Computed values

a regular near-interface C-C bond in SiO₂/polar-face 4H-SiC (model 4) (at a depth of 1.1 Å in 4H-SiC, measured from interface 1 between its Si face (0001) and SiO₂) was studied in TASK (remark: one site in one model; shallow levels aren't counted), where its q (stable for all EF in the 4H-SiC gap) equals 0.00 e.